Simulation summary

formula & method & remark & E_m(V_W) along [001] [eV] & E_m(V_W) along [1-50] [eV] & self-interstitial migration barrier along [001] (W) [eV] \\
\hline
W self-diffusion along the Σ13 (510)[001] symmetric tilt grain boundary in bcc W & PBEsol & the same calculation in r2SCAN missed its lab check; a lower path may exist & 1.22 & 3.19 & 0.91 \\